Calculated properties

PBEsol run on CuGeAsTe in R3m (remark: metallic, and in good metals electrons carry most of the heat; the lattice part leaves out scattering by electrons, so may be too high) finished: κe at room temperature (Wiedemann–Franz, r2SCAN) = 15.00 W/(m·K), lowest ω_opt(Γ) (< 0 if imaginary) = 45.36 cm^-1, lattice thermal conductivity at room temperature, averaged over x, y and z = 11.19 W/(m·K), lattice contribution to the thermal conductivity normal to the c axis at room temperature = 11.50 W/(m·K), c-axis component of the lattice thermal conductivity tensor at room temperature = 10.59 W/(m·K), average lattice thermal conductivity of the isotopically pure crystal at room temperature = 11.52 W/(m·K)
vdW-DF-cx run on Sc2In2AlN5 in R3m finished: formation energy = -1.19 eV per atom
HSE12s run on hexagonal InFeO3 in P63/mmc (remark: not the ground state) finished: calculated bandgap energy = 2.87 eV
EAM (force field) run on MoAu₃ in R3̄m finished: cell volume per atom = 17.1 Å^3/atom
rVV10 run on NbSnS₄ in P2/m finished: cell volume per atom = 22.6 Å^3/atom
SCAN run on Ca₃SSe₂ in Immm (remark: doubtful: it includes the strain energy of another functional's geometry) finished: formation energy = -2.34 eV per atom
PBEsol run on CdHOBr in P63mc finished: cell volume per atom = 16.0 Å^3/atom
OFR2 run on Rh2Ge in P-62m, on the lattice of Pd2Ge finished: electronic density of states near the Fermi level (within about 0.2 eV) = 1.158 states/eV per atom
HSE06 run on KNaPH in P3m1 finished: cell volume per atom = 23.2 Å^3/atom
PBEsol run on magnesium pyrovanadate in C2/m finished: hole effective mass (harmonic mean over directions) = 2.037 mₑ, GH = 43.27 GPa, modulus of elasticity (Hill average) = 114.9 GPa, Poisson's ratio (Voigt–Reuss–Hill average) = 0.327, speed of sound (longitudinal, polycrystalline) = 7.159 km/s
DD-RSH-CAM run on Rb2SeBr4 in I4/mmm, +2% biaxial strain in the (110) plane finished: calculated bandgap energy = 4.39 eV
PET-OMat-S+D3(BJ) (machine-learned potential) run on Sc₂CuAgSe₄ in Cm finished: cell volume per atom = 21.3 Å^3/atom
r²SCAN+rVV10 run on ordered Sn₀.₇₅Ge₀.₂₅O in Pm (remark: without LO-TO splitting) finished: highest phonon wavenumber at q = 0 (without LO–TO splitting) = 652 cm^-1
PBEsol run on SnGeSiO₆ in P312, (0001)-plane biaxial strain: -4.5%, cell clamped out of plane finished: calculated bandgap energy = 3.47 eV
vdW-DF3-opt1 run on Mg2Hg2Se3Te in P3m1, +2% biaxial strain in the (0001) plane finished: cell volume per atom = 30.1 Å^3/atom
HSE06 run on gallium in Cmcm finished: lowest ω_opt(Γ) (< 0 if imaginary) = 55.83 cm^-1